Calculations on the transition state of the gas-phase insertion NiCl2 + SiHCl → Ni(SiHCl2)Cl (singlet path) with ωB97X-D3(BJ) (remark: spin-contaminated) yield an absolute frequency of the imaginary mode of 74 cm^-1, a Ni–H distance for the extra bond between the two reactants of 1.63 Å, a Mayer bond order (MBO) of the additional Ni–H bond linking the reactants of 0.32, a Hirshfeld partial charge summed over the first reactant's atoms of -0.25 e and a magnitude of the fragment spin population of reactant 1 of 0.79. Calculations on the gas-phase ligand-exchange TS for SnH(CH₃)₃ + SiH₄ → SnH₂(CH₃)₂ + SiH₃CH₃ (S = 0 pathway) with ωB97X-D3(BJ) yield an absolute frequency of the imaginary mode of 438 cm^-1, a Sn–Si distance for the extra bond between the two reactants of 2.89 Å, a Mayer bond order (MBO) of the additional Sn–Si bond linking the reactants of 0.30 and a Hirshfeld partial charge summed over the first reactant's atoms of 0.11 e.